Compound & Space group & Case & Theory & Remark & Result \\
\hline
B19 MoRh & - & shear strain of +3% between the [100] and [001] directions & r2SCAN meta-GGA & without LO-TO splitting & highest Γ-point phonon frequency 229 1/cm \\
cubic MnTiF6 & Fm-3m & -1% [111] uniaxial strain & r2SCAN meta-GGA & - & total magnetic moment per atom 0.62 μB per atom \\
SnSi7 & R3 & on the lattice of GeSi7 & vdW-DF3-opt1 & - & DOS near E_F (about ±0.2 eV) 0.104 states/eV per atom \\
orthorhombic MgY2Rh2 & Immm & - & r2SCAN meta-GGA & - & cell volume per atom 20.8 A^3/atom \\